HSE06 ΔSCF on r2SCAN+rVV10 geometries run on bare, unpassivated amorphous InGaZnO₄, C atom (in C2H8NSi; bonded to 3 H and N; C-N 1.50 Å) of reacted SiH3(NMe2) (split into C2H8NSi (on O and Zn) and H (on Ga)), adsorbed at a surface density of 0.86 × 10¹⁴ per cm² (remark: its lab check passed, but had no case like this; one small patch, and a learned potential made the glass; other products may be lower) finished: EB(C 1s) (adsorbate-free surface E_vac = 0, calibrated to one experimental line) = 291.92 eV
r2SCAN on r2SCAN+rVV10 geometries run on hydroxylated monoclinic HfO2(-111), with 2.3 terminal OH and 2.3 bridging OH per nm², N atom (bonded to 2 C and Hf) of intact adsorbed Hf(NEtMe)4, coverage 0.76 per nm² finished: ground-state Bader charge of N = -1.29 e, Bader atomic charge q(N) in the core-hole final state, hole charge counted = -1.20 e, ΔN_Bader of the adsorbate (core-hole state minus ground state, overestimates charge transfer) = 0.19
ωB97M-V//r2SCAN+rVV10 run on amorphous SiO2 with 4.1 OH per nm², reaction Ru(C6H6)(chd) → Ru(C6H6)* + chd (Ru(C6H6)(chd) = (benzene)(1,3-cyclohexadiene)ruthenium) at a full inhibitor layer of bis(dimethylamino)dimethylsilane (bound by SiMe2(NMe2)2 + H* → SiC4H12N* + C2H7N; 2.1 per nm²), 1.45 nm² cell (remark: not checked against measurements; from a constrained structure, not a true saddle; includes a rearrangement of the surface; one patch of a glass that a learned potential made; the constraint may raise the top; the products lie above the transition state; the slab has a lower form) finished: saddle-point energy relative to the isolated reactants = 2.61 eV, inhibitor-induced shift in transition-state energy (inhibited minus uninhibited surface, each at its best site) = 1.87 eV
transition-state theory on rev-vdW-DF2//r2SCAN+rVV10 run on clean ruthenium (0001) surface, reaction [C5H7O2]* + Ru(chd)(CO)3 → [C5H7O2]Ru(chd)(CO)2* + CO (Ru(chd)(CO)3 = tricarbonyl(1,3-cyclohexadiene)ruthenium) at a full inhibitor layer of acetylacetone (enol) (bound by Hacac → C5H7O2* + ½ H2; 2.5 per nm²), less one molecule per cell,, at a gas pressure of 10 Pa, in a 1.57 nm² simulation cell (remark: not checked against measurements; an unconfirmed saddle; the product can fall back, so it assumes a further step that takes 1 s; with estimated vibrations) finished: log₁₀ of the net reaction rate per surface site (s⁻¹) at 150 °C, side reactions ignored = -19.2, log₁₀ of the net reaction rate per surface site (s⁻¹) at 250 °C, side reactions ignored = -15.4, log₁₀ of the net reaction rate per surface site (s⁻¹) at 350 °C, side reactions ignored = -10.8
PBEsol ΔSCF on r2SCAN+rVV10 geometries run on F-terminated Si(100)-(2×1) (one F per dimer atom), N atom (in N2, which has no bond to the surface; bonded to N; one of 2 alike) of reacted N2O (split into N2 (with no bond to the surface) and O (on Si)), adsorbed at a surface density of 0.85 × 10¹⁴ per cm² (remark: not checked against measurements; other products may be lower; less sure, as electrons probably drifted into a level that the hole pulls down) finished: BE(N 1s) − BE(N 1s, N bonded to N in N₂O gas) = -0.26 eV
transition-state theory on r2SCAN+rVV10 run on clean molybdenum (110) surface, reaction Mo(cht)(CO)3 → Mo(cht)(CO)3* (between the inhibitors; Mo(cht)(CO)3 = tricarbonyl(cycloheptatriene)molybdenum) at a full inhibitor layer of (dimethylamino)trimethylsilane (bound by SiMe3(NMe2) → SiC5H14N* + ½ H2; 2.0 per nm²), at a gas pressure of 10 Pa, in a 1.54 nm² simulation cell (remark: not checked against measurements; from a constrained structure, not a true saddle; the inhibitors move aside, over an unknown barrier; the top may be a constrained point on the way into the layer; with estimated vibrations) finished: Arrhenius activation energy at 250 °C, relative to the adsorbed state = 0.17 eV, log10 of the attempt frequency for reaction from the adsorbed state in s⁻¹ at 250 °C = 10.1, log10[k(250 °C)/s⁻¹] for the adsorbed precursor state reacting = 8.4, log10(k_−1/s⁻¹) for the reverse step at 250 °C = -30.3, log10 γ (γ = reaction probability per collision) at 250 °C = -4.9